{"compound": "CaIn2Si2", "space_group": "P4mm, No. 99", "method": "r2SCAN", "remark": "doubtful", "D(E) averaged from about 0.2 eV below to about 0.2 eV above EF [states/eV per atom]": 0.145}
{"compound": "Al2S3", "space_group": "Cc, No. 9", "system": "ε_biax = -4.5% in the (001) plane, all other strains zero", "measured": "unstrained Al2S3 (α, P61): band gap = 4.1 eV (300 K)", "method": "PBE0@PBE", "computed bandgap energy [eV]": 4.4}